Computed values

amorphous InGaZnO4 quenched at 3 K/ps, Ga atom (bonded to 5 O; 3.98 Å from the defect) at interstitial H (charge -1; as H on metal; nearest metals In at 1.8 Å, Ga at 1.9 Å, Ga at 2.5 Å, Ga at 2.8 Å and In at 3.8 Å) by DFT-r2SCAN (remark: not checked against measurements; a learned potential made the glass; usually not the lowest form at this charge; includes a lasting rearrangement of the glass; without the cell's charged background, about 0.2 eV higher per unit of positive charge; with the core hole its sign may differ) -> initial-state chemical shift of the Ga 1s binding energy from its mean in the defect-free film 0.12 eV, initial-state Ga 1s core-level shift (CLS) from the same atom's binding energy in the pristine structure -0.12 eV